Calculations on a pair of substitutional chlorine (replacing copper) and interstitial oxygen atoms in cubic copper (Cu) [Fm-3m] (separated by 3.53 Å, 1 host atom adjacent to both, 6 Cu around O, 108-site supercell) with PBEsol on rescaled r²SCAN geometries (remark: not checked against measurements) yield a binding energy (positive if they attract) of 0.019 eV.
Calculations on the elementary step CH3C(C)CHC* + * → CH2C(C)CHC* + H* on Ru(0001) with harmonic transition-state theory on r²SCAN+rVV10//rev-vdW-DF2 (remark: the same calculation in rev-vdW-DF2 missed its lab check on barriers) yield a log10 of the forward rate constant in s⁻¹ (200 °C) of 6.5, a log10 of the forward rate constant in s⁻¹ (300 °C) of 7.6, a log10 of the forward rate constant in s⁻¹ (400 °C) of 8.4 and a log10 of the backward rate constant in s⁻¹ (300 °C, per site at unit coverages) of 5.4.
Calculations on Ta on the Co site at the Σ11 (113)[1-10] symmetric tilt grain boundary in fluorite CoSi2 (area per solute atom of 0.94 nm²) with RPBE (remark: not checked against measurements; the fracture surfaces are metastable) yield a Rice-Wang change in the work of separation per solute atom (negative if embrittling) (solute at its most stable site on either fracture surface) of -0.69 eV.
With HSE06 + Boltzmann transport with a constant mean free path, we obtain for hexagonal NbAu2 [P6/mmm] (r2SCAN-optimized geometry) (remark: the same calculation in r2SCAN missed its lab check; the lattice has imaginary phonons at 295 K in one or more functionals; a component's sign depends on the scattering that is assumed; so anisotropic that a polycrystal's value can lie far from the mean) an ordinary weak-field Hall coefficient at 295 K (negative if electron-like) (field along a) of 0.029 ×10⁻¹⁰ m³/C, an ordinary weak-field Hall coefficient at 295 K (negative if electron-like) (field along c) of 21.1 ×10⁻¹⁰ m³/C and an ordinary weak-field Hall coefficient at 295 K (negative if electron-like) (averaged over directions) of 7.05 ×10⁻¹⁰ m³/C.
With r²SCAN-D4//ωB97X-D3(BJ), we obtain for gaseous IrHF (name: fluorohydridoiridium) (remark: not checked against measurements; a ground state's spin is unsure; not a one-electron transition, so may not be a spectrum's first strong band) a vertical electron affinity of 1.67 eV.
Calculations on H interstitial at the Σ5 (210)[001] symmetric tilt grain boundary in CsCl-type RuAl (area per solute atom of 1.19 nm²) with DFT (PBEsol) (remark: not checked against measurements) yield a segregation energy from an interstitial site in bulk RuAl (negative if bound) (most stable site) of -0.46 eV.
With HSE06 + Boltzmann transport with a constant relaxation time, we obtain for monoclinic Ta2Te3 [C2/m] (r2SCAN-optimized geometry with lattice parameters b < c < a) (remark: the same calculation in r2SCAN missed its lab check on Hall coefficients for a constant mean free path; without dispersion, so weakly bound layers or chains may lie too far apart; so anisotropic that a polycrystal's value can lie far from the mean) an ordinary weak-field Hall coefficient at 295 K (negative if electron-like) (averaged over directions) of -6.65 ×10⁻¹⁰ m³/C.
With RPBE-D3//r²SCAN+rVV10, we obtain for atomic Cl adsorbed on InP(100)-(2×2), ending in P dimers with one H each (coverage 0.72 per nm²) (remark: not checked against measurements; a self-trapped state could be lower; the gap nearly closes, so it's sensitive to the cell and method) an adsorption energy (negative if bound) of -2.30 eV and an adsorption energy (against half a free Cl2 molecule) of -1.01 eV.
Calculations on an O atom (bonded to 1 In, 1 Ga and 1 Zn; 3.62 Å from the defect) at an O vacancy (charge +2; the missing O was bonded to 1 In and 2 Ga; nearest metals Ga at 2.6 Å, In at 2.7 Å, Ga at 3.1 Å, Ga at 3.3 Å and Zn at 3.4 Å) in amorphous phase of In-Ga-Zn-O with 1:4:1 cation stoichiometry with LAK on r²SCAN geometries (remark: such values missed their lab check; a learned potential made the glass; includes a lasting rearrangement of the glass) yield a quadrupole coupling C_Q of ¹⁷O of 4.40 MHz.
Calculations on O-site F in amorphous Ga-Zn mixed oxide ([Ga]:[Zn] = 5:1) (O site originally coordinated by three Ga atoms at 1.83, 1.84 and 1.92 Å) with hybrid DFT (HSE06) (remark: a learned potential made the glass; not checked against measurements; one site in one model; the ion has left its site, so it's more like an interstitial near a neutral vacancy) yield a transition level below conduction band (+1/-1) of 0.22 eV.
Calculations on an O atom (bonded to 3 Al at 1.77 to 1.84 Å; 3.3 Å into the amorphous Al2O3 from the interface at the N face (000-1) of GaN) in a stack of Al2O3 on GaN(0001) with hybrid DFT (HSE06) (remark: one small model of the interface; the glass has partly ordered) yield an intrinsic-atomic-orbital (IAO) charge of O (ground state) of -0.91 e.
With RPBE on rescaled PBEsol geometries, we obtain for an unsupported (110) film with a thickness of 1.2 nm, made of cubic cobalt aluminide (CoAl) [Pm-3m] (6-atomic-layer slab, ordered O adsorption on the top side at a coverage of 8.9 × 10¹⁴ atoms/cm², conduction along [001] at 300 K) (remark: not checked against measurements) a ballistic conductance per width of 10.7 G₀/nm, a ballistic conductance per cross-sectional area of 0.682 ×10¹⁵ S/m², a ratio to the bulk's ballistic conductance per area of 1.46, a ratio to the bulk's conductivity (at the same constant relaxation time) of 0.976 and a ratio to the clean film's ballistic conductance (along the same crystal direction) of 1.05.
With HSE06 on r²SCAN geometries, we obtain for an O atom (bonded to 1 In and 2 Ga; 3.20 Å from the defect) at interstitial H (charge +1; as a hydroxyl; nearest metals Zn at 2.2 Å, Ga at 2.4 Å, In at 2.7 Å, Ga at 2.8 Å and In at 2.9 Å) in a-InGaZnO4 (remark: such values missed their lab check; a learned potential made the glass) a quadrupole coupling C_Q of ¹⁷O of 5.41 MHz.
With DD-RSH-CAM, we obtain for a Zr-on-W substitution (Zr_W) in tungstenite (tungsten disulfide) [P63/mmc] (remark: less sure for a partly filled d or f shell) a transition level above valence band (0/-1) of 0.27 eV, a transition level below conduction band (0/-1) of 1.35 eV, a transition level above valence band (-1/-2) of 0.78 eV and a transition level below conduction band (-1/-2) of 0.84 eV.
With ωB97X-D3(BJ), we obtain for gaseous NbO(NH2)2⁺ (singlet, cation of: diamidooxoniobium) a Hirshfeld charge on the Nb atom of 1.24 e, a Hirshfeld charge on the O atom of -0.29 e and a Hirshfeld charge on each amido ligand of 0.03 e.
With r²SCAN+rVV10, we obtain for one Kr atom in HfO2 (amorphous) (passing through the bottleneck of one cell (ring of 6 Hf and 6 O), centred 0.51 Å from the nearest atom of the undeformed glass, tightest contact Kr to Hf at 2.55 Å) (remark: a learned potential made the glass; bonds of the glass change; one of the path's saddles is unconfirmed, so the barrier may be too low; a lower path may be missing) a length of the hop over the barrier of 1.8 Å, a largest net move of an atom of the glass in the hop over the barrier of 2.8 Å, a barrier of that single hop from its shallower side (at coarser settings) of 1.91 eV and a barrier of that single hop from its deeper side (at coarser settings) of 2.18 eV.